Computed values

- tetragonal Nb<sub>4</sub>Ru<sub>4</sub>Ir (No. 139), Mössbauer hyperfine parameters of 193Ir: DFT (r2SCAN) quadrupole splitting (QS) at the Ir site -1.27 mm/s, iridium electric field gradient (V<sub>zz</sub>) -8.22 ×10²¹ V/m², η of the EFG at Ir 0.00
- monoclinic KPbFeOF<sub>6</sub> (No. 11): r2SCAN+U mean K Bader volume 17.8 Å3, mean Pb Bader volume 22.5 Å3, mean Fe Bader volume 7.3 Å3, mean O Bader volume 14.2 Å3, mean F Bader volume 15.0 Å3
- hexagonal Pd<sub>3</sub>Au<sub>3</sub>Ga<sub>2</sub> (No. 189): DFT (r2SCAN) absolute value of the nuclear quadrupole coupling constant of gold 103 MHz, highest NQR transition frequency for Au 52.4 MHz
- monoclinic Ag<sub>2</sub>IrF<sub>7</sub> (No. 15): DFT (r2SCAN) iridium electric field gradient (V<sub>zz</sub>) -52.3 ×10²¹ V/m², η of the EFG at Ir 0.18, absolute value of the nuclear quadrupole coupling constant of iridium 1031 MHz, highest NQR transition frequency for Ir 518 MHz
- ZrCuAu (I4mm): DFT (r2SCAN) gold electric field gradient (V<sub>zz</sub>) -3.77 ×10²¹ V/m², η of the EFG at Au 0.00, absolute value of the nuclear quadrupole coupling constant of gold 49.9 MHz, highest NQR transition frequency for Au 24.9 MHz
- monoclinic Ag<sub>2</sub>SO<sub>3</sub> (No. 14): DFT (r2SCAN) polaron effective mass m*<sub>p</sub> (electron) 6.4 m_e
- NaReO4 (I41/a), at 300 K: DFT (r2SCAN) median lifetime of heat-carrying phonons 2.8 ps
- GeSe on PbBi2Te4: r2SCAN+rVV10 with HSE06 band edges (remark: unreliable, as it has next to no gap) conduction band offset of the top layer with respect to the bottom layer 1.855 eV
- ZrSiO4 (I41/amd), F on O's site next to F on O's site: hybrid DFT (HSE06) (remark: shallow levels aren't counted) most positive stable charge state 2 e, most negative stable charge state -2 e
- SrPd2As2 (I4/mmm): DFT (r2SCAN) visible light transmittance of a 10 nm film 39 %
- tetragonal NiIr<sub>3</sub> (No. 123): r2SCAN with spin–orbit coupling MCA constant 0.97 MJ/m³, magnetocrystalline anisotropy (MCA) 0.32 meV per magnetic atom, spin contribution to the magnetization 0.11 T
- monoclinic Hg<sub>2</sub>MnF<sub>8</sub> (No. 12): r2SCAN with spin–orbit coupling orbital magnetic moment of manganese with spins along [0.12 0 1] -0.023 μB
- Bi(0001) on Sr-ended SrVO3(001) (cubic perovskite structure): r2SCAN+rVV10 interfacial separation 3.37 Å
- P63mc InN(10-10) on P4/nmm BiOBr(001): r2SCAN+rVV10 with HSE06 band edges (remark: this method missed its lab check) conduction band offset of the film with respect to the substrate 0.44 eV
- orthorhombic Na<sub>2</sub>Ga<sub>2</sub>GeS<sub>6</sub> (No. 43), n-type conduction: r2SCAN with spin–orbit coupling thermoelectric power at 300 K and a carrier density of 1e+21 cm⁻³ -45 μV K⁻¹
- tetragonal Ta<sub>2</sub>MoIr (No. 123): DFT (r2SCAN) iridium electric field gradient (V<sub>zz</sub>) 18.4 ×10²¹ V/m², η of the EFG at Ir 0.00, absolute value of the nuclear quadrupole coupling constant of iridium 363 MHz, highest NQR transition frequency for Ir 182 MHz
- monoclinic Ba<sub>6</sub>IrO<sub>2</sub> (No. 15), Mössbauer hyperfine parameters of 193Ir: r2SCAN+rVV10 quadrupole splitting (QS) at the Ir site 1.55 mm/s, iridium electric field gradient (V<sub>zz</sub>) 9.42 ×10²¹ V/m², η of the EFG at Ir 0.64
- Ir2ZnB2 (I4/mmm): HSE06 with spin–orbit coupling a-axis Seebeck coefficient α<sub>a</sub> (undoped, T = 300 K) 18 μV K⁻¹, a-axis Seebeck coefficient α<sub>a</sub> (undoped, T = 600 K) 25 μV K⁻¹, a-axis Seebeck coefficient α<sub>a</sub> (undoped, T = 900 K) 25 μV K⁻¹, Seebeck tensor component S<sub>cc</sub> at 300 K without doping -20 μV K⁻¹, Seebeck tensor component S<sub>cc</sub> at 600 K without doping -74 μV K⁻¹, Seebeck tensor component S<sub>cc</sub> at 900 K without doping -124 μV K⁻¹
- monoclinic Ba<sub>2</sub>AuZn<sub>2</sub> (No. 12): DFT (r2SCAN) gold electric field gradient (V<sub>zz</sub>) 27.9 ×10²¹ V/m², η of the EFG at Au 0.20, absolute value of the nuclear quadrupole coupling constant of gold 369 MHz, highest NQR transition frequency for Au 186 MHz
- orthorhombic TiIrPd (No. 63): DFT (r2SCAN) absolute value of the nuclear quadrupole coupling constant of iridium 325 MHz, highest NQR transition frequency for Ir 171 MHz
- K2CeThTe4 (P2/m): r2SCAN+rVV10 ΔE<sub>hull</sub> 25 meV atom⁻¹
- orthorhombic ScZr<sub>2</sub>NiIr<sub>2</sub>Al<sub>3</sub> (No. 38), Mössbauer hyperfine parameters of 193Ir: DFT (r2SCAN) quadrupole splitting (QS) at the Ir site 6.14 mm/s, iridium electric field gradient (V<sub>zz</sub>) 39.8 ×10²¹ V/m², η of the EFG at Ir 0.05
- hexagonal Hf<sub>3</sub>Zr<sub>3</sub>FeSn<sub>2</sub> (No. 189): r2SCAN with spin–orbit coupling Hf orbital moment for magnetization along the c axis -0.009 μB, Zr orbital moment for magnetization along the c axis 0.004 μB, Fe orbital moment for magnetization along the c axis 0.033 μB, Hf orbital moment for magnetization along the b axis -0.012 μB, Zr orbital moment for magnetization along the b axis 0.003 μB
- rhombohedral Zr<sub>2</sub>MnIr<sub>3</sub> (No. 166): r2SCAN with spin–orbit coupling orbital magnetic moment of zirconium with spins along [0.50 1 −0.39] -0.008 μB, orbital magnetic moment of manganese with spins along [0.50 1 −0.39] 0.052 μB, orbital magnetic moment of iridium with spins along [0.50 1 −0.39] 0.000 μB, Zr orbital magnetic moment (spin quantization axis along a) -0.010 μB, Mn orbital magnetic moment (spin quantization axis along a) 0.084 μB, Ir orbital magnetic moment (spin quantization axis along a) 0.010 μB
- tetragonal Cs<sub>3</sub>Ca<sub>2</sub>Cl<sub>6</sub> (No. 139): r2SCAN+rVV10 electron effective mass in the ab plane 2.6 m_e, m<sub>e</sub>*[001] 5.6 m_e
- CuHg2GaS4 (I-4), Ga vacancy: hybrid DFT (HSE06) (+3/+2) thermodynamic transition level above the valence band edge 0.13 eV, (+3/+2) thermodynamic transition level below the conduction band edge 0.85 eV
- monoclinic Li<sub>3</sub>AgNp<sub>2</sub>Se<sub>6</sub> (No. 12): DFT (r2SCAN) magnetization M 0.0 μ_B/atom
- NiSnOS (P-1): DFT (r2SCAN) per-atom electron population of the occupied O(2p) states 5.0, DOS-weighted average of E − E<sub>VBM</sub> over occupied O 2p states -3.93 eV, per-atom electron population of the occupied S(3p) states 4.8, DOS-weighted average of E − E<sub>VBM</sub> over occupied S 3p states -3.52 eV
- Ta2Mn3Fe (R-3m): DFT (r2SCAN) ΔE<sub>hull</sub> 41 meV atom⁻¹
- tetragonal EuPb (No. 123): DFT (PBEsol) electrical resistivity at 300 K 35 uOhm cm
- hexagonal ThAu<sub>2</sub> (No. 191), Mössbauer hyperfine parameters of 197Au: DFT (r2SCAN) quadrupole splitting (QS) at the Au site 4.57 mm/s, gold electric field gradient (V<sub>zz</sub>) 43.1 ×10²¹ V/m², η of the EFG at Au 0.00
- monoclinic SbO<sub>2</sub>F (No. 9): DFT (r2SCAN) Sb rms displacement from equilibrium along a, ⟨u_a²⟩^(1/2), at 298 K 0.059 Å, u<sub>rms</sub>(Sb) along b at 298 K 0.062 Å, rms thermal displacement of Sb atoms parallel to c at 298 K 0.061 Å, O rms displacement from equilibrium along a, ⟨u_a²⟩^(1/2), at 298 K 0.081 Å, u<sub>rms</sub>(O) along b at 298 K 0.086 Å, rms thermal displacement of O atoms parallel to c at 298 K 0.092 Å